Simulation summary

At the the RPA on a reaction (on r²SCAN's orbitals, with some energies from r²SCAN) level, chalcopyrite CdSnP2 [I-42d] (remark: with the correction of another form of a product) shows an energy released by reactive uptake of O₂ in the random-phase approximation of 6.33 eV per molecule. According to the RPA on a reaction (on r²SCAN's orbitals), CdAsP [I2₁2₁2₁] has an energy released by reactive uptake of O₂ in the random-phase approximation of 6.45 eV per molecule. According to the RPA on a reaction (on r²SCAN's orbitals, with some energies from r²SCAN+rVV10), KInTe₂ [I4/mcm] (remark: with the correction of another form of a product) has an energy released by reactive uptake of O₂ in the random-phase approximation of 4.41 eV per molecule. According to the RPA on a reaction (on r²SCAN's orbitals), MgCdSeS [P3m1] has an energy released by reactive uptake of O₂ in the random-phase approximation of 5.97 eV per molecule.